DFT results

Ba4Pd3In [Pmm2] by r²SCAN => lightness (L*) 71, redness (a*) 2, yellowness (b*) 1, CIELAB chroma 3
RhCoSc2 [P4/mmm, tetragonal] by r²SCAN => lightness (L*) 73, redness (a*) 3, yellowness (b*) 2, CIELAB chroma 3
RuPrSi2 [P21/m, monoclinic] by r²SCAN => lightness (L*) 72, redness (a*) -2, yellowness (b*) 2, CIELAB chroma 3
Y6C2Se2S [C2/m, monoclinic] by r²SCAN => lightness (L*) 63, redness (a*) -5, yellowness (b*) 0.00, CIELAB chroma 5
YBaSe2 [R3m, rhombohedral] by r2SCAN+rVV10 => lightness (L*) 36, redness (a*) 0.00, yellowness (b*) -12, CIELAB chroma 12
Ga3RuScY2Ge2 [Amm2, orthorhombic] by r²SCAN => lightness (L*) 75, redness (a*) 2, yellowness (b*) -6, CIELAB chroma 6
InAg2Ba2 [C2/m, monoclinic] by r²SCAN => lightness (L*) 80, redness (a*) -4, yellowness (b*) 6, CIELAB chroma 7
MnB4 [Immm] by r²SCAN => lightness (L*) 70, redness (a*) 0.00, yellowness (b*) -3, CIELAB chroma 3